First-principles data

| formula | case | method | remark | result |
|---|---|---|---|---|
| Pt(110) + 13.8 Cl/nm² (adsorbed on the bare surface) | removal of one surface atom as PtCl4(g), surface area of 0.87 nm² per cell | RPBE//r2SCAN+rVV10 | not checked against measurements; a rebuilt layer, which a real surface needn't reach; an upper bound | removal energy (at the easiest site found, with any ligands taken from the surface) 0.77 eV |
| heavily tin-doped germanium (Fd-3m, 3.12% of sites substituted, 1.4×10²¹ cm⁻³) | periodic neutral impurities, r2SCAN lattice of the undoped host, spin-orbit coupling neglected, conduction band minimum taken at the L point | TASK on r2SCAN geometries | the same calculation in HSE06 missed its lab check; other states lie between the host-like edges; the band edge that is followed isn't the host's outermost in this method | computed change in the band gap on doping (between the host-like band edges) -0.007 eV |